{"formula": "CdMe2 adsorbed on α-cristobalite SiO2(101) with 4.9 single silanols per nm²", "case": "coverage 0.61 per nm², intact", "xc": "r2SCAN+rVV10", "remark": "this method missed its lab check", "adsorption energy (negative if bound) [eV]": -0.60}
{"formula": "hexafluoroacetylacetone (enol) adsorbed on bare Ge(100), with buckled dimers (p(2×2))", "case": "molecular adsorbate, areal density 0.78 nm⁻²", "xc": "rev-vdW-DF2//r2SCAN+rVV10", "remark": "the same calculation in r2SCAN+rVV10 missed its lab check", "adsorption energy (negative if bound) [eV]": -1.43}
{"formula": "SiI2 on (010)-oriented NiSi with a mixed Ni/Si terminating layer (crystal axes chosen so that b < a < c)", "xc": "rev-vdW-DF2", "remark": "this method missed its lab check", "adsorption energy (negative if bound) [eV]": -3.12, "formation energy (against HI(g), SiH4(g) and H2(g)) [eV]": -3.21}
{"formula": "HfCp2Cl2 adsorbed on Si(100)-(2×1), with one Cl on each dimer atom", "case": "coverage 0.85 per nm², intact", "xc": "RPBE-D3//r2SCAN+rVV10", "remark": "not checked against measurements", "adsorption energy (negative if bound) [eV]": -0.50}
{"formula": "Co(CO)3(NO) adsorbed on the Si-terminated CoSi2(111) surface precovered with 16.1 Si atoms/nm²", "case": "lateral cell area: 1.12 nm²", "xc": "r2SCAN+rVV10//rev-vdW-DF2", "remark": "the same calculation in rev-vdW-DF2 missed its lab check on clean surfaces", "adsorption energy (negative if bound) [eV]": -1.09}
{"formula": "trisilylamine adsorbed on fluorinated monoclinic ZrO2(-111), with 18.0 F per nm²", "case": "molecular adsorbate, areal density 0.75 nm⁻²", "xc": "RPBE-D3//r2SCAN+rVV10", "remark": "not checked against measurements; the surface is metastable, as it has a lower form; a bond of the surface opens", "adsorption energy (negative if bound) [eV]": -0.57}
{"formula": "Ta(NtBu)(NEt2)3 adsorbed on hydroxylated anatase TiO2(001), with 4.7 terminal OH per nm²", "case": "molecular adsorbate, areal density 0.39 nm⁻²", "xc": "rev-vdW-DF2//r2SCAN+rVV10", "remark": "not checked against measurements; the real surface's reconstruction is left out; at best metastable, as a reacted form is lower in r2SCAN+rVV10", "adsorption energy (negative if bound) [eV]": -1.15}
{"formula": "SiCl2 adspecies on the Si-terminated (011) surface of PtSi (cell axes b < a < c)", "xc": "rev-vdW-DF2", "remark": "this method missed its lab check", "adsorption energy (negative if bound) [eV]": -2.11, "formation energy (against HCl(g), SiH4(g) and H2(g)) [eV]": -2.31}